r2SCAN+rVV10 predicts that Y4SbAs2P (space group P2/m, No. 10) has a bulk modulus of 80 GPa.
r²SCAN predicts that ZrRh6Ga5 (space group Cmmm) has a bulk modulus of 205 GPa.
r²SCAN gives TiCoIrGa (space group F-43m) a bulk modulus of 211 GPa.
r²SCAN predicts that Fe4Co3 (space group R-3m) has a bulk modulus of 196 GPa.
r²SCAN predicts that Mg4Au3As (space group R-3m, No. 166) has a bulk modulus of 67 GPa.
r²SCAN gives VGa2Al (space group I-4m2, No. 119) a bulk modulus of 133 GPa.
r²SCAN gives LaAuGa2 (space group Cmcm, No. 63) a bulk modulus of 88 GPa.
r²SCAN predicts that Nb4W5Mo (space group P4/mmm, No. 123) has a bulk modulus of 255 GPa.
r²SCAN predicts that Pd7ZnAs2 (space group I4/mmm) has a bulk modulus of 158 GPa.
r²SCAN predicts that Cs(H3PO4)(H2PO4) (space group P21/c, No. 14) has a bulk modulus of 18 GPa.
r²SCAN predicts that LaTa3O9 (space group Pnma, No. 62) has a bulk modulus of 189 GPa.
r²SCAN predicts that La3Ni7Cu2 (space group R-3m, No. 166) has a bulk modulus of 120 GPa.
r2SCAN+rVV10 predicts that CaLaAgTe2Se (space group Cmcm, No. 63) has a bulk modulus of 46 GPa.
r²SCAN predicts that ThTa2O7 (space group C2/m) has a bulk modulus of 188 GPa.
r²SCAN gives EuRhIn (space group Pnma, No. 62) a bulk modulus of 78 GPa.
r²SCAN gives polar LiOsO3 a bulk modulus of 172 GPa.
r2SCAN+rVV10 predicts that matlockite-type BaHBr has a bulk modulus of 35 GPa.
r²SCAN predicts that NbVMn2 (space group Fm-3m) has a bulk modulus of 98 GPa.
r²SCAN predicts that TiNbVMo (space group F-43m, No. 216) has a bulk modulus of 165 GPa.
r²SCAN gives V4Ge2CN (space group P-3m1, No. 164) a bulk modulus of 153 GPa.
r²SCAN predicts that V4Mo2Ru3 (space group P-3m1, No. 164) has a bulk modulus of 260 GPa.
r2SCAN+U gives YBi2NiO6 (space group R3) a bulk modulus of 122 GPa.
r²SCAN gives MgHfPt4Si2 (space group Amm2, No. 38) a bulk modulus of 192 GPa.
r²SCAN predicts that ErFe2Si2 (space group I4/mmm, No. 139) has a bulk modulus of 134 GPa.